Formula	Space group	System	Theory	Remark	Result
insertion channel of the gas-phase SiH₂ + HfF₄ reaction leading to Hf(SiH₂F)F₃	-	-	CCSD(T)//ωB97X-D3(BJ)	the same calculation in ωB97M-V missed its lab check on activation energies; its basis overbinds saddles with such heavy atoms, so the barrier is probably too low	transition-state enthalpy at 298 K (relative to the separated reactants, singlet path, step 2 of 2) -100.6 kJ/mol
the gas-phase dissociative electron attachment e⁻ + NbOF3 → NbOF2⁻ + F	-	-	B2GP-PLYP-D3(BJ)//ωB97X-D3(BJ)	not checked against measurements	thermochemical threshold energy at 0 K 4.68 eV
single Al vacancy on Al₃Li(111) (L1_2 phase, Al/Li termination)	-	most stable rearrangement of the surface atoms found with 1×1 periodicity	RPBE	the same calculation in r2SCAN missed its lab check on pure metals' adatoms; its lowest form is Al vacancy plus Li on Al's site plus Al on Li's site; a lower form of the defect may exist; this form of the face wouldn't be stable in equilibrium	migration barrier (along [10-1]) 0.55 eV; activation energy of diffusion, formation plus migration (along [10-1], stoichiometric crystal at 300 °C) 0.85 eV; migration barrier counted from the lowest metastable state on its path (along [10-1]) 0.53 eV; migration barrier (across [10-1]) 0.64 eV; activation energy of diffusion, formation plus migration (across [10-1], stoichiometric crystal at 300 °C) 0.94 eV; migration barrier counted from the lowest metastable state on its path (across [10-1]) 0.62 eV
HfO₂ (polar orthorhombic Pca2₁) doped with Ni on 6.25% of the cation sublattice and charge-balanced by vacancies on 3.12% of O sites	-	zero external stress, random alloy modelled by one Hf₃₀Ni₂O₆₂ SQS	DFT (PBEsol)	not checked against measurements	Hill bulk modulus 208 GPa; Hill shear modulus 97 GPa
intermetallic OsAl	Pm3̄m	randomly located aluminum vacancy defects (V_Al), concentration 12% on the aluminum sublattice, 6.1 per 100 sites overall, frozen ions, orientationally averaged	r²SCAN + Kubo-Greenwood on PBEsol geometries	not checked against measurements; spin-orbit coupling, which is left out, would probably raise it	residual resistivity 45.5 μΩ cm; residual resistivity per defect concentration 7.4 μΩ cm per % of sites
missing O atom with N added, near the boundary of amorphous Al₂O₃ on amorphous InGaZnO₄	-	depth in a-Al₂O₃ = 1.4 Å, relative to interface 2	HSE06 hybrid DFT	one site in one model	net spin moment (charge state 0) 1 μB; length of the N atom's shortest bond, to Al (charge state 0) 1.851 Å; intrinsic atomic orbital (IAO) charge of the N atom (charge state 0) -0.77 e; largest Hirshfeld spin of one atom, on N (charge state 0) 0.75 μB
intermetallic NiAl	Pm3̄m	[100] tensile test at a constant confining pressure of 8 GPa, other stresses relaxed, stress and strain measured from the hydrostatically compressed state	r2SCAN meta-GGA	-	transverse strain (along [010], at 30% tensile strain) -9.8 %; transverse strain (along [010], at 32.5% tensile strain) -10.2 %; transverse strain (along [010], at 35% tensile strain) -10.5 %; transverse strain (along [010], at 37.5% tensile strain) -10.7 %
amorphous InGaZnO4 (cooled at 3 K/ps)	-	O atom (bonded to 1 In, 1 Ga and 2 Zn; 2.98 Å from the defect) at an O vacancy (charge +2; the missing O was bonded to 1 In, 1 Ga and 2 Zn; nearest metals Zn at 2.1 Å, Zn at 2.2 Å, Ga at 2.2 Å, In at 2.3 Å and Ga at 2.9 Å)	r2SCAN meta-GGA	not checked against measurements; a learned potential made the glass; without the cell's charged background, about 0.2 eV higher per unit of positive charge; with the core hole its sign may differ	initial-state O 1s binding-energy shift (relative to its element's mean in the defect-free film) 0.35 eV; initial-state O 1s binding-energy shift (relative to the same atom without the defect) -0.07 eV
titanium silicide (TiSi₂)	Fddd	N_Si at the (001) stacking fault, 1/4[110] translation, with b the shortest axis and c the longest	r2SCAN meta-GGA	not checked against measurements; the reference site may not be converged; a lower structure may be missing	segregation energy (on the site nearest the fault plane, negative if bound) -0.166 eV
reaction intermediate of SnCl₂ + AlH₃ → SnHCl + AlH₂Cl (ligand exchange, gas phase)	-	on the singlet surface, new bonds made with the old ones still present	ωB97X-D3(BJ)	-	entropy at 298 K and 1 bar relative to the separated reactants -141.5 J/(mol K); Sn-Al distance (additional bond between the two reactants) 3.10 Å; Sn-Al Mayer bond order (additional bond between the two reactants) 0.19; total Hirshfeld charge on the first reactant's atoms 0.08 e
Ru(CO)₂ + I⁺ + 2e⁻ channel in the electron ionization of gas-phase RuI(CO)₂	-	-	r²SCAN-D4//ωB97X-D3(BJ)	not checked against measurements; includes a large, rough spin-orbit shift	thermochemical threshold energy at 0 K 13.33 eV
gas-phase reaction AsMe2(OMe) → AsMe2 + OMe	-	-	ωB97M-V//PBE0-D3(BJ)	not checked against measurements	bond dissociation enthalpy at 298 K 293.2 kJ/mol; Gibbs energy of reaction at 298 K and 1 bar 245 kJ/mol; Gibbs energy of reaction at 500 K and 1 bar 211 kJ/mol; Gibbs energy of reaction at 700 K and 1 bar 178 kJ/mol
rutile (TiO₂)	-	Pt at the Ti position (Pt_Ti)	r²SCAN with HSE06 band edges	spin-orbit coupling matters here, and is left out; less sure for a partly filled d or f shell; a charge may not be stable; the host's gap is unsure	transition level above valence band (+2/+1) 0.63 eV; transition level below conduction band (+2/+1) 2.75 eV; transition level above valence band (+1/0) 0.79 eV; transition level below conduction band (+1/0) 2.59 eV; transition level above valence band (0/-1) 2.71 eV; transition level below conduction band (0/-1) 0.67 eV
added Al atom in a-Ta₂O₅	-	charge q = +3, average of all cells	RPA on r²SCAN's orbitals	not checked against measurements; a learned potential made the glass; a lower path may be missing; from 1 of 3 cells	change from r2SCAN in the barrier to migrate 10 Å from its lowest site 0.06 eV
N3≡Si• dangling bond near the Si₃N₄/GaN polar-face interfaces	-	1.0 Å into the amorphous Si3N4 from interface 2, the N face, (000-1), of GaN against Si3N4, total charge 0, reaction: Si-H + NH3 → Si-NH2 + H2	r²SCAN+rVV10	one path at one site in one model; not checked against measurements	forward barrier 2.01 eV; reverse barrier 1.18 eV; reaction energy (final less initial state) 0.83 eV
SiHCl₃ adsorbate on the clean (110) surface of tungsten	-	coverage 0.88 per nm², reacted: split into SiHCl2 (on W) and Cl (on W), 1 Si-Cl bond opened	rev-vdW-DF2	the same calculation in r2SCAN+rVV10 missed its lab check; other products may be lower	reactive adsorption energy from the gas (negative if exothermic) -3.41 eV
SiC	P6₃mc	3SSF (9,3) on (0001), 6H, Zhdanov sequence along the outward normal of the Si face	LDA on r²SCAN geometries	-	step in an electron's potential energy across the fault (going towards the cation face) -0.231 eV
first transition state in the aqueous cleavage of the Si-N bond of Si(NH2)3-NH2 (a cluster model of silicon nitride) by F⁻ with NH4⁺	-	3 further explicit waters, etchant at 1 mol/L, its parts already together, associative path; at this point: Si-F forms	ωB97M-V/SMD//B3LYP-D4	-	Si-N Wiberg bond order (bond to the leaving group) 0.80; intrinsic atomic orbital charge on the central Si 1.74 e; intrinsic atomic orbital charge on the leaving N -1.00 e; Si-F Wiberg bond order (forming bond) 0.18
B-Ta₂O₅	C2/c	interstitial N (Nᵢ)	DD-RSH-CAM	a lower state may be missing; this method missed its lab check	transition level above valence band (0/-1) 3.79 eV; transition level below conduction band (0/-1) 1.87 eV; transition level above valence band (-1/-3) 4.57 eV; transition level below conduction band (-1/-3) 1.08 eV
initially bare Ru(10-10), after adsorbing 8.7 O per nm²	-	0.92 nm² cell	r²SCAN+rVV10	from a provisional projection; r2SCAN+rVV10's magnetism here may be an artefact	mean O-Ru ICOHP (added O bonded to 3 Ru) -3.32 eV; mean O-Ru bond order ICOBI (added O bonded to 3 Ru) 0.47
CoCp(CO)2 adsorbed on dried amorphous SiO2, with strained, exposed Si and 1.4 free OH per nm²	-	adsorbed without dissociation, 0.69/nm²	HSE06-D3//r²SCAN+rVV10	the same calculation in r2SCAN+rVV10 missed its lab check; one small patch, and a learned potential made the glass; the surface is metastable, as it has a lower form; at best metastable, as a reacted form is lower in r2SCAN+rVV10	adsorption energy (negative if bound) -0.83 eV
fluorine atom replacing selenium in a free-standing 1T-HfSe₂ monolayer	-	-	HSE06 hybrid DFT	a carrier spreads over the cell; such sites, shapes and spins missed their lab check	net spin moment (charge 0) 1 μB; distance from the F atom to its nearest neighbour, Hf (charge 0) 2.18 Å; Bader charge of the F atom (charge 0) -0.83 e
aqueous half-reaction [SnCl2(OH)2(H2O)2] + 2 e⁻ ⇌ [SnCl2(OH)2]²⁻ + 2 H2O	-	-	LC-ωPBE-D3(BJ)/SMD//B3LYP-D4 with no outer waters and a literature proton hydration energy	the same calculation in ωB97M-V/SMD missed its lab check; the method's mean absolute error on like measurements is 0.44 V	standard reduction potential vs SHE -0.30 V
the gas-phase reaction Al(C2H5)2(hfac) → AlH(C2H5)(hfac) + C2H4	-	hfac: hexafluoroacetylacetonate	optB88-vdW//PBE0-D3(BJ)	the same calculation in ωB97M-V missed its lab check on main-group barriers	activation enthalpy at 298 K (one step) 191.5 kJ/mol
Si(100)-(2×1), with one H on each dimer atom	-	reaction Si-H* + GaEt3 → Si-GaEt2* + C2H6 (ligand exchange on a hydrogen-ended surface), 1.18 nm² cell	rev-vdW-DF2//r²SCAN+rVV10	not checked against measurements	activation barrier (from the adsorbed state) 0.88 eV; transition-state energy (relative to the separated reactants) 0.23 eV; reverse barrier (from the adsorbed products) 1.53 eV; overall barrier (largest rise from any state to a later one, desorption included) 0.88 eV
Hf₀.₅Zr₀.₅O₂ with vanadium on 12.5% of its cation sites and charge-compensating vacancies on 3.12% of its cation sites, in the polar orthorhombic Pca2_1 phase	-	zero external stress, random alloy modelled by one Zr₁₄Hf₁₃V₄O₆₄ SQS	HSE06 on r²SCAN+rVV10 geometries	not checked against measurements	calculated band gap (counting any defect levels) 3.23 eV
reaction of Si(OH)₃-OH with H₃PO₄ in water that breaks the Si-O bond	-	3 additional explicit water molecules, 1 M etchant, associative mechanism	DLPNO-CCSD(T)/CBS//B3LYP-D4 plus ωB97M-V/SMD solvation	this method missed its lab check	Gibbs energy of the reactant complex relative to the separated reactants (25 °C) 18.9 kJ/mol; Gibbs energy of the first transition state relative to the separated reactants (Si-O forms, 25 °C) 61.0 kJ/mol; Gibbs energy of the first intermediate relative to the separated reactants (adduct, 25 °C) 59.0 kJ/mol; Gibbs energy of the second transition state relative to the separated reactants (H transfer, 25 °C) 68.3 kJ/mol; Gibbs energy of the second intermediate relative to the separated reactants (adduct, 25 °C) 46.0 kJ/mol; Gibbs energy of the third transition state relative to the separated reactants (Si-O breaks, 25 °C) 49.3 kJ/mol
zincblende GaP	-	La at the Ga position (La_Ga), neutral charge state	DFT (PBEsol)	from a small supercell, whose images affect the defect strongly; rough, as an atom is too loosely held to be harmonic	stretching force constant between La and P (the 4 nearest P) 7.3 eV/Å²
hafnium zirconium oxide (HfZrO₄)	Cmmm	W at the Hf position (W_Hf)	HSE06 hybrid DFT	a further charge may be stable	highest stable charge 2 e; lowest stable charge -1 e
bare TiN(100) versus amorphous Si3N4 with 4.3 NH2 and 4.3 NH per nm²	-	initial uptake of (benzene)(1,3-cyclohexadiene)ruthenium after the inhibitor acetylacetone (enol) (100 Pa; a layer with a one-molecule gap in each cell wherever it stays), precursor at 10 Pa	transition-state theory on r²SCAN+rVV10 (no better than guessing on published processes)	this method missed its lab check on sticking probabilities; first steps on ideal surfaces, not a film's selectivity; one patch of a glass that a learned potential made; the limits are for a further step that takes 1 s or no time; the slab has a lower form; this approach missed its lab check on selectivity; uptake on Si3N4 may be too low; uptake on TiN(100) is rough	lower limit of log10 of the uptake rate on TiN(100) over that on Si3N4 (150 °C) -5.0; lower limit of log10 of the uptake rate on TiN(100) over that on Si3N4 (250 °C) -6.4; lower limit of log10 of the uptake rate on TiN(100) over that on Si3N4 (350 °C) -7.3; upper limit of log10 of the uptake rate on TiN(100) over that on Si3N4 (150 °C) 4.8; upper limit of log10 of the uptake rate on TiN(100) over that on Si3N4 (250 °C) 6.6; upper limit of log10 of the uptake rate on TiN(100) over that on Si3N4 (350 °C) 7.7
baddeleyite-type HfO₂	-	interstitial F (Fᵢ)	r²SCAN with HSE06 band edges	a lower state may be missing; the guest may have taken a host atom's site; the host's gap may be too narrow; the carriers probably lie mostly on the host's atoms	transition level above valence band (+1/-1) 1.66 eV; transition level below conduction band (+1/-1) 4.03 eV
the aqueous cleavage of the Ge-Ge bond of Ge(GeH3)(OH)2-GeH3 (a cluster model of germanium) by OH⁻ with N(CH3)4⁺	-	3 further explicit waters, etchant at 1 mol/L, its parts already together, associative path	r²SCAN-D4/SMD//B3LYP-D4	this method missed its lab check	Gibbs energy of the reactant complex relative to the separated reactants (25 °C) -4.6 kJ/mol; Gibbs energy of the first transition state relative to the separated reactants (Ge-O forms, 25 °C) 31.1 kJ/mol; Gibbs energy of the first intermediate relative to the separated reactants (adduct, 25 °C) 17.2 kJ/mol; Gibbs energy of the second transition state relative to the separated reactants (Ge-Ge breaks, 25 °C) 51.6 kJ/mol; Gibbs energy of the second intermediate relative to the separated reactants (with the bond broken and a new group on the center, 25 °C) 35.8 kJ/mol; Gibbs energy of the third transition state relative to the separated reactants (H transfer, 25 °C) 49.4 kJ/mol